First-principles data

1. NH3 adsorbed on CO-precovered Rh(111) with 9.9 CO per nm², 1.01 nm² cell: RPBE//rev-vdW-DF2 (remark: the same calculation in rev-vdW-DF2 missed its lab check on clean surfaces) adsorption energy, with more negative values meaning stronger binding -0.56 eV, coverage-induced change in adsorption energy from the clean surface (positive if weaker) 0.03 eV